At the r²SCAN level, NiPdSi2 (space group Pmn2_1, no. 31) shows a volume of 13.4 Å³/atom.
According to r²SCAN, Hf15ReO32 (space group Cm) has a shear modulus of 103 GPa and a Young's modulus of 270 GPa.
At the r²SCAN level, MnGa4Al (space group I4/mcm) shows a volume of 16.6 Å³/atom.
At the r²SCAN level, Zr2Cr4Si5 (0 0 1) (space group Ibam, no. 72) (non-spin-polarized) shows a work function of 4.02 eV.
According to HSE, Zn2Al2S5 (space group P21) has a formation energy of -1.11 eV/atom.
At the HSE level, PbS3 (space group P2_1/m, no. 11) shows a computed band gap of 0.59 eV.
According to r²SCAN, CaTi11B24 (space group R-3m, no. 166) has a net magnetic moment of 0.00 μB/atom.
At the r²SCAN level, Ta3Ga2 (1 1 1) (space group P4/mbm, no. 127) shows a surface energy of 2.57 J/m2.
According to two-component LDA, unrelaxed, kagome Fe3Sn2 (vacancy: Fe) has a positron lifetime with Fe missing of 192 ps.
According to a calculation of effective masses (r2SCAN on HSE06's structure, without spin-orbit coupling), Ag2SiS3 (space group P21/c) has a holes' distance to the next band at their edge of 0.00 eV.
At the r²SCAN level, spinel MnSc2Se4 (1 0 0) (remark: may be polar) shows a surface energy of 0.68 J/m2.
According to RPBE, Pt2Ga3 (0001) (space group P-3m1, no. 164) has an adsorption energy of CO by RPBE of -0.46 eV.
According to r²SCAN, ordered Hf1.5Ti0.5N (space group Pm, no. 6) has a formation energy of -1.35 eV/atom.
At the GGA-PBEsol level, Zr4AlC2 (0 1 1) (space group Cmcm, no. 63) shows a surface energy of 2.13 J/m2.
According to r²SCAN, Sc3Co7B2 (space group P63/mmc) has a volume of 11.9 Å³/atom.
According to r2SCAN, harmonic, SrPbGeO4 (space group P2_12_12_1, no. 19) has a lowest optical phonon at Γ (negative if imaginary) by r2SCAN of 46 cm⁻¹, a highest phonon at Γ without the LO shift by r2SCAN of 790 cm⁻¹, a lowest phonon among the waves that double the cell (negative if imaginary) by r2SCAN of 37 cm⁻¹, a most imaginary phonon (negative, or 0 if there is none) by r2SCAN of 0 cm⁻¹, a top of the phonon spectrum by r2SCAN of 799 cm⁻¹ and a mean phonon frequency by r2SCAN of 305 cm⁻¹.